Simulation summary

When cubic BP is calculated with r²SCAN, the static relative permittivity is 8.8. Experimentally, BP (F-43m) has a static permittivity of 11 (zincblende, 300 K).

When ordered Si₀.₅Sn₀.₅ [Pmma] (at p = 4 GPa) is calculated with r2SCAN0, the calculated minimum direct band gap is 1.069 eV.

When Cd₆SSe₄Te [Cm] is calculated with HSE, the calculated minimum direct band gap is 1.209 eV and the hole eff. mass (directional harmonic avg.) is 0.304 m_0.

When ordered In₀.₅Ga₀.₅Bi [Pmm2] is calculated with GGA-PBEsol, the bulk modulus B is 49 GPa.

When CaPd₂Sb [R-3m] (in the SrPd₂Sb lattice) is calculated with HSE, the calculated E_gap is 0.00 eV.

We ran r²SCAN on Y2SH4 [R-3m] and found that its average volume per atom is 11.9 Å^3/atom.

We ran HSE06+D3(BJ) on ordered SnS₁.₅Se₀.₅ [Pmn2₁] and found that its calculated E_gap is 1.58 eV.

We ran DFT-LDA on MoRh6Al [P4/mmm] and found that its calculated E_gap is 0.00 eV.

We ran PET-OMat-S (machine-learned potential) on FeIr4 [I4/m] (remark: not the ground state) and found that its bulk modulus B is 231 GPa.

When B2 AlSc is calculated with r²SCAN, the lattice parameter along the a axis is 3.373 Å, the density is 3.114 g/cm^3, the mean nearest-neighbour distance is 2.921 Å and the average distance from Sc to its 8 nearest neighbors is 2.921 Å. Measurements on it find a = 3.45 Å (CsCl type, 298 K).

When In3AlN3P [Cm] is calculated with optB86b-vdW (remark: doubtful: it includes the strain energy of another functional's geometry), the heat of formation is -0.28 eV/atom.

When Ca₂HfSb₄V [P2/m] (in the Ca₂HfZrSb₄ lattice) is calculated with HSE, the calculated E_gap is 0.00 eV.

When ordered Zr₀.₅Ti₂.₅Sn [I4/mmm] is calculated with OFR2, the average volume per atom is 18.3 Å^3/atom.

We ran rigid-ion Morse (force field) on zircon-type O₄SiZr ((110) biaxial strain, ε_∥ = +2%, ε_⊥ = 0) and found that its strain energy is 14.40 meV per atom and its avg. in-plane stress (+ = tension) is 10.06 GPa.

We ran MACE-MPA-0 (machine-learned potential) on Ag2Fe2SeTe3 [C2] (remark: not the ground state) and found that its G_Hill is 10.99 GPa, its Hill-averaged Young's modulus is 30.26 GPa, its ν_H is 0.377, its polycrystalline longitudinal sound velocity is 3.106 km/s, its S-wave velocity of the polycrystalline material is 1.381 km/s and its Debye temperature from elastic constants is 152.0 K.

When AsFeGa₂S₃ [Cm] is calculated with SevenNet-0 (machine-learned potential) (remark: not the ground state), the bulk modulus B is 25 GPa.